First-principles data

Cd$_{4}$HgTe$_{2}$Se$_{3}$ (Cm) was studied in Stillinger-Weber (force field), where its bulk modulus B$_{0}$ equals 48 GPa.
CH$_{6}$F$_{6}$N$_{3}$As (R$\bar{3}$m) (pressure: 4.5 GPa) was studied in B3LYP, where its theoretical electronic band gap equals 5.0 eV.
Ni$_{3}$CuAl$_{2}$ (P3m1) was studied in HISS, where its DOS within ~0.2 eV of E$_{F}$ equals 0.354 states/eV per atom.
Within HSEsol, RuCoCu$_{2}$Al$_{2}$ (Fmm2) is found to have a DOS within ~0.2 eV of E$_{F}$ of 0.158 states/eV per atom, a spin polarization around the Fermi energy of 15.65 % and a highest spin magnetic moment among all atomic sites of 2.145 μB.
ordered Pd$_{5}$Se$_{0.5}$S$_{3.5}$ (P1) ([010] axis strained uniaxially by +2%) was studied in r2SCAN, where its cell length a equals 4.402 angstrom, its unit cell dimension b equals 6.623 angstrom, its c-axis length equals 10.84 angstrom, its calculated density equals 7.365 g/cc, its mean nearest-neighbour (NN) spacing equals 2.351 angstrom and its shortest bond length from Pd to its first coordination sphere equals 2.319 angstrom.
La$_{3}$B$_{2}$C$_{2}$N$_{2}$ (C2/m) ((100)-plane biaxial strain: -1%) was studied in rMS-RPBEl, where its DOS within ~0.2 eV of E$_{F}$ equals 0.217 states/eV per atom.
Sr$_{2}$CaI$_{6}$ (C2/m) was studied in PET-OMat-S+D3(BJ) (machine-learned potential), where its wavenumber of the lowest-lying optical phonon at the Brillouin zone centre (negative if imaginary) equals 19.12 cm^-1.
Within SevenNet-0 (machine-learned potential), Ti5VC6 (C2/m) is found to have a bulk modulus B$_{0}$ of 286 GPa.
Within r2SCAN, RhCo$_{4}$Ga$_{5}$ (P4/mmm) ([001] axis strained uniaxially by +0.5%) (remark: doubtful) is found to have an average volume per atom of 12 Å^3/atom.
Within LDA, Ga$_{3}$Al$_{2}$P$_{2}$Sb$_{3}$ (I$\bar{4}$m2) (+4.5% shear, axes [110] and [001]) is found to have a theoretical electronic band gap of 0.2 eV.
B$_{3}$AlN$_{4}$ (Amm2) was studied in PET-OMat-S (machine-learned potential), where its average volume per atom equals 7 Å^3/atom.
Li3MgO (Pm-3m) was studied in MACE-MPA-0 (machine-learned potential), where its longitudinal wave speed c$_{L}$ in a polycrystal equals 6.846 km s⁻¹, its transverse elastic wave velocity in the polycrystal equals 3.982 km s⁻¹ and its elastic-constant Debye temperature T$_{D}$ equals 547.9 K.
Within r2SCAN, PdPtCu$_{2}$O$_{4}$ (P2/m) ([001] axis strained uniaxially by -2%) is found to have a cell length a of 5.168 angstrom, a unit cell dimension b of 2.890 angstrom, a c-axis length of 6.097 angstrom, a calculated density of 9.224 g/cc, a mean nearest-neighbour (NN) spacing of 1.933 angstrom and a shortest bond length from Pt to its first coordination sphere of 1.918 angstrom.
C$_{8}$H$_{12}$N$_{4}$ (P$\bar{1}$) ([001] axis strained uniaxially by -1.2%) was studied in r2SCAN+D3(BJ) (remark: doubtful), where its hole effective mass m$_{h}$* harmonically averaged over directions equals 7.794 m₀.
AuCuAs$_{2}$O$_{2}$Se$_{2}$ (P$\bar{4}$m2) was studied in revTPSS (remark: doubtful: it includes the strain energy of another functional's geometry), where its heat of formation equals -0.3 eV/atom.
TaNb3B4 (Pm-3m) (-0.8% uniaxial strain along [110]) was studied in PBEsol, where its theoretical electronic band gap equals 0.0 eV.
MnCo (Pm$\bar{3}$m) was studied in PBEsol+SOC, where its net spin moment equals 2.0 Bohr magnetons per atom.
Within mTASK, C$_{6}$H$_{4}$ClNO (P2$_{1}$) ((100)-plane biaxial strain: +1%) (remark: doubtful) is found to have a hole effective mass m$_{h}$* harmonically averaged over directions of 4.300 m₀.
Ca$_{2}$BiI (R$\bar{3}$m) was studied in CAM-B3LYP, where its average volume per atom equals 36 Å^3/atom.
Al$_{2}$TaC$_{2}$ (Immm) (pressure: 1.5 GPa) was studied in r2SCAN-L, where its DOS within ~0.2 eV of E$_{F}$ equals 0.385 states/eV per atom.
Within DD-PBE0, ordered Ta$_{1.5}$Nb$_{0.5}$O$_{5}$ (Cm) (pressure: 4 GPa) is found to have a theoretical electronic band gap of 3.4 eV.
InB3NP3 (Pm) (at 3 GPa) was studied in GFN1-xTB (tight binding), where its DOS within ~0.2 eV of E$_{F}$ equals 0.160 states/eV per atom.
Ti$_{3}$ZrC$_{3}$ (Cmcm) was studied in PBEsol, where its wavenumber of the lowest-lying optical phonon at the Brillouin zone centre (negative if imaginary) equals 162.6 cm^-1.
Ti$_{7}$FeN$_{2}$ (Fm$\bar{3}$m) was studied in PBEsol (remark: not the ground state), where its average volume per atom equals 14 Å^3/atom.